Calculated properties

## amorphous ternary oxide containing indium and gallium in a mole ratio of 1 to 2, O atom (bonded to 1 In and 2 Ga; 3.20 Å from the defect) at an O vacancy with one H 3.4 Å away (charge +1; as H on metal; the missing O was bonded to 1 In and 3 Ga; the metals nearest to the vacant site are Ga at 1.8 Å, Ga at 2.0 Å, Ga at 2.2 Å, In at 2.7 Å and Ga at 3.3 Å)
LAK on r²SCAN geometries results
remark: such values missed their lab check; a learned potential made the glass
¹⁷O NMR quadrupolar coupling parameter C_Q: 5.13 MHz

## monoclinic HfO₂ in P2₁/c, #14, lithium atom occupying a hafnium lattice site, defect charge -1, C1 point symmetry
RPBE at r²SCAN's lattice results
average distance between the defect Li atom and 2 neighboring O atoms: 1.972 angstrom
d(O–O) at the defect: 1.493 angstrom

## decomposition of surface-bound N₂H₄ to surface-bound NH₂NH and H on Ir(211) with 9.1 coadsorbed NH per nm², slab area 1.09 × 10⁻¹⁴ cm² per cell
optB88-vdW//rev-vdW-DF2 results
remark: the same calculation in rev-vdW-DF2 missed its lab check on clean surfaces' barriers; the layer rearranges into a higher form than its reference, and a lower one may exist; any barrier to entering the layer is left out
transition-state energy relative to the gas-phase reactant: 0.08 eV

## amorphous In-Ga-Zn oxide (In:Ga:Zn = 4:2:3), In atom (neighbours O at 2.07, 2.09, 2.14, 2.24 and 2.28 Å; nearest metal In at 3.23 Å; 2.23 Å from the defect) at an O vacancy with one H 3.5 Å away (charge 0; as H on metal; the missing O was bonded to 1 In, 1 Ga and 2 Zn; the metals nearest to the vacant site are In at 1.7 Å, In at 2.2 Å, In at 2.3 Å, Zn at 2.9 Å and Ga at 3.4 Å)
HSE06 on r²SCAN geometries results
remark: a learned potential made the glass; this form is never the stable one in HSE06
s-orbital spin population in the atom's PAW sphere: 0.003 electrons
p-orbital spin population in the atom's PAW sphere: 0.005 electrons
on-site d spin population (PAW sphere): 0.006 electrons

## the reaction cyclo[CH(SiI2)CHCHCHCH]* → cyclo[CH(SiI)CHCHCHCH]* + I* on Si-terminated C49-TiSi2(021) (axes a < c < b)
harmonic transition-state theory on r²SCAN+rVV10//rev-vdW-DF2 results
remark: the same calculation in rev-vdW-DF2 missed its lab check on barriers
log10 of the forward rate coefficient in s⁻¹ at 200 °C: 12.4
log10 of the forward rate coefficient in s⁻¹ at 300 °C: 12.6
log10 of the forward rate coefficient in s⁻¹ at 400 °C: 12.7
base-10 logarithm of the per-site reverse rate constant in s⁻¹ at 300 °C and unit coverages: 1.6

## slab of GaN(0001) passivated with NH₂ on ¾ of its uppermost Ga atoms and NH₃ on the remaining ¼, after one-for-one replacement of NH₂ by Br to a coverage of 8.6 Br/nm², periodic surface cell, 1.05 nm² in area
HSE06//r²SCAN+rVV10 results
remark: a rebuilt layer, which a real surface needn't reach; the polar slab has an unscreened field
E_HOMO of the slab's top half (vs. vacuum level): -7.26 eV
LUMO level of the upper half of the slab relative to vacuum: -4.27 eV

## pristine (001) facet of m-ZrO₂, surface Zr atom (bonded to 4 O, and to Cl of the adsorbate; 0.9 Å below the adsorbate-free surface's top heavy atom) beside reacted SiMe3Cl (split into C3H9Si (on O) and Cl (on Zr)), surface coverage 0.93 nm⁻²
r²SCAN on r²SCAN+rVV10 geometries results
remark: the surface is metastable, as it has a lower form; other products may be lower
Zr Bader charge (ground state): 2.53 e
Bader charge on Zr in the core-hole state, including the charge of the hole: 2.56 e

## diamond cubic Si in Fd-3m, Pt on Si's site next to Te on Si's site, charge +1, spin 1/2, about Cs symmetry, nucleus: Si with 1 Pt at 2.32 Å and 3 Si at 2.33 to 2.41 Å, 2.32 Å from the atom with the most spin, mean of 2 alike
PBEsol on HSE06 geometries results
∫(ρ↑ − ρ↓) dV over the atom's Voronoi cell: 0.051 electrons

## a single Mg adatom on Cu(111)
transition-state theory on PBEsol with r²SCAN+rVV10's prefactor results
remark: the same calculation in r2SCAN+rVV10 missed its lab check on barriers; only a scale, as the barrier is under 3 kT
per-path rate constant for hopping in the lowest-barrier direction at 25 °C: 8e+11 s⁻¹
per-path rate constant for hopping in the lowest-barrier direction at 100 °C: 9.6e+11 s⁻¹
per-path rate constant for hopping in the lowest-barrier direction at 250 °C: 1.2e+12 s⁻¹
per-path rate constant for hopping in the lowest-barrier direction at 400 °C: 1.3e+12 s⁻¹

## cubic diamond (C), arsenic–beryllium defect pair (As_C–Be_C), charge 0, spin 1/2, about C3v symmetry, nucleus: Be with 3 C at 1.62 Å and 1 As at 1.89 Å, part of the defect, 1.89 Å from the atom with the most spin
HSE06 results
p-orbital spin population in the atom's PAW sphere: 0.058 electrons

## hexagonal HfB₂ in P6/mmm, #191, magnesium interstitial
optB86b-vdW on r²SCAN geometries results
remark: not checked against measurements; may not be converged with the cell's size; it pushes an atom of B off its site
heat of solution of Mg from bulk magnesium: 11.00 eV

## Ti(CH₃)Cl₃/Al(CH₃)₂Cl/H₂ thermal ALD of Al₃Ti (dosed in that order) on Al-terminated Al₃Ti(110), doses: 10 Pa for 2 s then 100 Pa for 10 s then 100 Pa for 10 s, with 5 s purges
a mean-field microkinetic model on rev-vdW-DF2 (worse than guessing on published processes) results
remark: this model missed its lab check; growth from the precursor alone may be false; the model has no sink for the precursor's carbon, so any that stays limits growth; saturation is unsure, as dense layers rebuild the surface; self-limited growth, with solid C favoured; the amount may depend on the film's assumed reach
net growth per cycle (GPC) of Al at 400 °C: 12 atoms/nm²
net growth per cycle (GPC) of Ti at 400 °C: 4.1 atoms/nm²

## 4H-SiC, sulfur–hydrogen defect pair (S_C–Hᵢ), at the k site of C, total magnetic moment 0 μ_B for q = +3 and 1 μ_B for q = +2
DD-r²SCAN results
remark: it has rearranged away from the named sites; one charge is never the lowest (negative U); the pair isn't bound at some charges
mass-weighted atomic displacement between the relaxed +3 and +2 charge states: 1.72 amu^½ Å
max. atomic displacement, +3/+2: 1.04 angstrom

## elementary step HCl* → Cl* + H* on the Si-terminated PtSi(011) surface in the b < a < c axis setting, bearing 7.6 pre-adsorbed Pt per nm², slab area 1.58 × 10⁻¹⁴ cm² per cell
optB88-vdW//rev-vdW-DF2 results
remark: the same calculation in rev-vdW-DF2 missed its lab check on clean surfaces' barriers; the layer has a lower arrangement that the search missed; the saddle has no imaginary mode on a rigid slab
transition-state energy relative to the gas-phase reactant: -0.39 eV

## Ru(0001) + 1/4 ML O (hcp hollows, 2×2), band of the antisymmetric C-H stretch of CH3 bonded to N (mixed with the C-H stretch of CH3 bonded to N; the 3rd highest in wavenumber of 3 such; 2 modes per cell) at the reacting site after the step Hf(NMe2)4 → Hf(NMe2)3* + NMe2*, computational cell 1.0 nm² in area
GGA-PBEsol results
remark: the product may have lower forms
average bond length for the stretching mode: 1.114 angstrom

## aqueous conversion of [Fe(C5H7O2)(OH)(H2O)2] (distorted trigonal bipyramidal, quintet, ligand bound by 2 carbonyl O) to [Fe(C5H7O2)(OH)(H2O)] (tetrahedral, quintet, ligand bound by 2 carbonyl O), balanced by liquid water; ligand, in any protonation state: acetylacetonate
PBE0-D3(BJ)/SMD//B3LYP-D4 with no outer waters results
remark: not checked against measurements
standard Gibbs free energy change at 25 °C: -3.1 kJ mol⁻¹